PBEsol run on CrB-type nickel monoboride finished: density of states within about 0.2 eV of the Fermi energy = 0.284 states/eV per atom, average electron speed at the Fermi level = 4.543 10⁵ m/s, direction-averaged ωp = 4.952 eV, mean ρ0 × λ over crystal directions = 10.82 10⁻¹⁶ Ω m²